First-principles data

CrCoAl$_{12}$ (space group Amm2) / r²SCAN / magnetization M: 0.0 μ_B/atom
Mn$_3$OF$_6$ (space group P1) / r²SCAN+U / magnetization M: 1.3 μ_B/atom
Cu$_4$MgGa$_2$Al$_2$O$_4$(AsO$_4$)$_4$ (space group P1) / r²SCAN+U / magnetization M: 0.1 μ_B/atom
MgFeCo (space group Imma) / r²SCAN / magnetization M: 1.4 μ_B/atom
Sc$_4$As$_3$ (space group I$\bar{4}$3d) / r²SCAN / magnetization M: 0.4 μ_B/atom
Hf$_4$Co$_2$In$_3$Ga$_2$ (space group P2/m) / r²SCAN / magnetization M: 0.0 μ_B/atom
Li14Cu2S9 (space group P-3) / r²SCAN / magnetization M: 0.1 μ_B/atom
L12-ordered Mn$_3$Ir / r²SCAN / magnetization M: 0.9 μ_B/atom
Zn2Mn9O13 (space group P-1) / r²SCAN+U / magnetization M: 0.0 μ_B/atom
CaFeZrNbO$_7$ (space group Cc) / r²SCAN+U / magnetization M: 0.0 μ_B/atom
Mn$_{22}$FeC$_6$ (space group Fm$\bar{3}$m) / r²SCAN / magnetization M: 0.1 μ_B/atom
Bi$_2$CuO$_4$ (space group I4/mmm) / r²SCAN+U / magnetization M: 0.0 μ_B/atom